1. diffusion of the interstitial C along the coincidence interface of tetragonal MoSi2(110) with Ta-terminated WC-type TaN(0001), matched at 4:9 surface cells, rotated by 0.1°, TaN strained by 2.8% and 2.5%: PBEsol (remark: the same calculation in r2SCAN missed its lab check; an idealized interface) segregation energy of the defect from the MoSi2 lattice interior (negative = trapped at the boundary) -3.94 eV
2. diffusion of the pair of substitutional Ta and a vacancy on Si sites along the (112)[1-10] symmetric tilt grain boundary in C11b MoSi2: PBEsol (remark: not checked against measurements) segregation energy of the defect from the MoSi2 lattice interior (negative = trapped at the boundary) -2.83 eV